DFT-PBEsol run on AgCd₂Sr (space group No. 123), lattice fixed to that of SrIn₂Ag finished: avg. NN distance rNN = 3.069 Å, average nearest-neighbor distance at the 13-coordinate Cd site = 3.295 Å
DFT-PBE run on SnSi₂ (space group No. 74), shear strain of +1.5% between the [100] and [001] directions finished: avg. NN distance rNN = 2.452 Å, shortest Sn–X distance (X in the first shell) = 2.618 Å, maximum first-shell bond length around tin = 2.799 Å
DFT-PBEsol run on SnGeO₄ (space group No. 65), +1.5% equibiaxial strain in (001), other strain components zero finished: avg. NN distance rNN = 1.950 Å, shortest O–X distance (X in the first shell) = 1.917 Å, maximum first-shell bond length around oxygen = 2.117 Å
DFT-PBE run on In₄AuAg₃N₄I₄ (space group No. 5), uniaxial [010] strain of +2.4%, laterally clamped finished: avg. NN distance rNN = 2.345 Å, shortest Au–X distance (X in the first shell) = 2.101 Å, maximum first-shell bond length around gold = 2.101 Å